Task: estimate the DFT-r2SCAN result for VLiTe₂ in C2/m.
Answer: V/N 23.5 Å³ per atom

Q: What does DFT-r2SCAN give for RhSr₃O₅ in Pcca?
A: The theoretical band gap is 0.00 eV.